DFT results

compound; symmetry; case; method; remark; energy of substitution [eV]
Bi2Te; P-3m1; Sb_Bi defect (site 2 of 3), 1 in every 24 substituted; HSE06+D3(BJ); doubtful: it includes the strain energy of another functional's geometry; 0.4
Ga2Te5 (digallium pentatelluride); I4/m; Cl_Ga defect, 1 in every 8 substituted; HSE06; doubtful: it includes the strain energy of another functional's geometry; 2.7
Au2Sn2Sb; Cmc2_1; Si_Sn defect (next to 3 Au and 1 Sb), 1 in every 12 substituted; PET-OMAD-S (machine-learned potential); -; 0.3
NiAl3 (nickel trialuminide); Pmmm; Ge_Al defect (next to 10 Al and 2 Ni), 1 in every 24 substituted; LAK; doubtful: it includes the strain energy of another functional's geometry; 0.8